Calculated properties

According to DD-r2SCAN, a N dopant on an O site (N<sub>O</sub>) in tetragonal rutile SnO<sub>2</sub> (net spin 1 μB at charge +4 and 2 μB at charge +3, in a metastable form at charge +3) (remark: it has rearranged away from the named sites; the same atoms are lower as another defect; one charge is never the lowest (negative U)) has a transition level above valence band (+4/+3) of 2.85 eV and a transition level below conduction band (+4/+3) of 1.14 eV.
According to optB88-vdW//rev-vdW-DF2, CH2CHCH2 adsorbed on Al-terminated Ni2Al3(10-11) (remark: the same calculation in rev-vdW-DF2 missed its lab check) has a formation energy (against CH4(g) and H2(g)) of 1.49 eV.
According to DFT-PBEsol, the band of the skeletal bend at CH bonded to two C (mixed with the C-C stretch of CH bonded to two C; bend of CH bonded to two C; the highest in wavenumber of 4 such; one mode per cell) at the reacting site after the step O-H* + SiPh(OMe)3 → O-SiPh(OMe)2* + MeOH on (0001)-oriented α-Al<sub>2</sub>O<sub>3</sub> with a hydroxylated surface (15.3 bridging OH sites/nm²) (1.4 nm² cell) (remark: not checked against measurements; the product may have lower forms; rough, from few k-points) has an infrared intensity (per cell, summed over both in-plane directions) of 1.0 km/mol.
At the r2SCAN ΔSCF on r2SCAN+rVV10 geometries level, a C atom (in C2H6Al; bonded to 3 H and Al, and to Rh of the surface) of the adsorbed product of the step AlMe3 → AlMe2* + Me* on pristine Rh(111) (coverage 1.01 per nm²) (remark: not checked against measurements; the product may have lower forms) shows a core-level C 1s binding-energy shift (relative to C bonded to 3 H and Al in gaseous AlMe3, after adding the adsorbate-free surface's work function) of -0.74 eV, an initial-state part of the C 1s shift (relative to C bonded to 3 H and Al in gaseous AlMe3, after adding the adsorbate-free surface's work function) of 2.31 eV and a final-state (screening) part of the C 1s shift (relative to C bonded to 3 H and Al in gaseous AlMe3, after adding the adsorbate-free surface's work function) of -3.05 eV.
At the rev-vdW-DF2//r2SCAN+rVV10 level, the reaction MgCp2 → Mg(C5H5)* + C5H5* (dissociative adsorption) on clean monoclinic HfO<sub>2</sub>(-111) (1.31 nm² cell) (remark: r2SCAN+rVV10 missed its lab check on barriers; a lower path may exist) shows an activation barrier (from the adsorbed state) of 0.32 eV, a transition-state energy (relative to the separated reactants) of -0.58 eV, a reverse barrier of 1.23 eV and an overall barrier (largest rise from any state to a later one) of 0.32 eV.
At the transition-state theory on RPBE with r2SCAN+rVV10's prefactor level, a single In adatom on bare TiC(100) (remark: the same calculation in r2SCAN+rVV10 missed its lab check on barriers; only a scale, as the barrier is under 3 kT) shows a rate per path of hopping in the easiest direction (400 °C) of 4.9e+10 s⁻¹.
According to r2SCAN+rVV10 on r2SCAN geometries, an Mo atom inserted into amorphous Ta<sub>3</sub>N<sub>5</sub> (charge +6, mean over cells) (remark: not checked against measurements; a learned potential made the glass; a lower path may be missing) has a barrier to migrate 10 Å from its lowest site of 5.45 eV.
According to ωB97X-D3(BJ), the transition state of the gas-phase oxidative addition Rh(MeCp) + CH3OH → RhH(CH3O)(MeCp) (triplet path) has a O-H distance (breaking bond) of 1.46 Å, a O-H Mayer bond order (breaking bond) of 0.33, a Rh-O distance (forming bond) of 2.02 Å, a Rh-O Mayer bond order (forming bond) of 0.53, a Rh-H distance (forming bond) of 1.59 Å and a Rh-H Mayer bond order (forming bond) of 0.62.